Simulation summary

compound; space group; case; theory; remark; ⁷³Ge quadrupolar coupling constant [MHz]; Voronoi spin population of the atom [electrons]
α-quartz GeO2; P3121; Al on Ge's site next to P on Ge's site, charge +1, spin 1/2, about C1 symmetry, nucleus: Ge with 4 O at 1.72 to 1.75 Å, 3.48 Å from the atom with the most spin; DD-PBE0 on HSE06 geometries; HSE06, which gave the structure, may spread the hole too far; 12.4; -0.001